{"formula": "PbSn4Te5", "sg": "C2/m", "xc": "DFT-r2SCAN", "calculated E_g^dir [eV]": 0.292}
{"formula": "triclinic C4H6Cl10Si4", "sg": "P-1, #2", "case": "external pressure of 2 GPa", "xc": "rVV10", "remark": "without LO-TO splitting", "highest phonon wavenumber at q = 0 (without LO–TO splitting) [cm^-1]": 3004}
{"formula": "rhombohedral FeCoNi3", "sg": "R3m, #160", "xc": "MEAM (force field)", "remark": "without LO-TO splitting", "highest phonon wavenumber at q = 0 (without LO–TO splitting) [cm^-1]": 291}
{"formula": "cubic Rh4Co4Hg4Al3Ga", "sg": "P-43m, #215", "case": "external pressure of 6 GPa", "xc": "SCAN+rVV10", "net magnetic moment μ [μB per atom]": 0.37}
{"formula": "monoclinic Ba2Ag2S2Se", "sg": "C2/m, #12", "xc": "r2SCAN+D3(BJ)", "CBM effective mass [m_0]": 0.31}
{"formula": "hexagonal LaTlSeTe", "sg": "P-6m2, #187", "xc": "DFT-r2SCAN", "calculated E_g^dir [eV]": 2.357}
{"formula": "orthorhombic ScSbTe3", "sg": "Cmc2_1, #36", "xc": "r2SCAN+rVV10", "remark": "doubtful: it includes the strain energy of another functional's geometry", "E_form [eV per atom]": -0.76}
{"formula": "monoclinic HfTi2PdNi3Sb4", "sg": "Pm, #6", "xc": "vdW-DF", "remark": "doubtful: it includes the strain energy of another functional's geometry", "E_form [eV per atom]": -0.31}
{"formula": "orthorhombic Co3Zn2B2", "sg": "Cmmm, #65", "case": "spins antiparallel between neighbouring (001) planes", "xc": "DFT-HSE06", "remark": "doubtful: the cell isn't fully relaxed", "calculated band gap E_g [eV]": 0.00}
{"formula": "Mn2Pb3Se3Te2", "sg": "R-3m", "xc": "DFT-HSE06", "calculated band gap E_g [eV]": 0.46}
{"formula": "tetragonal YCr2Ga2", "sg": "I4/mmm, #139", "xc": "DFT-PBEsol", "V/N [Å3/atom]": 16.9}
{"formula": "trigonal Mg3Pd4Ga2", "sg": "P-3m1, #164", "case": "-1.2% isotropic strain within the (0001) plane", "xc": "DFT-HSE06", "density of electronic states g(E) within roughly 0.2 eV on either side of the Fermi level [states/eV per atom]": 0.296, "mean in-plane normal stress in the tension-positive convention [GPa]": -2.991}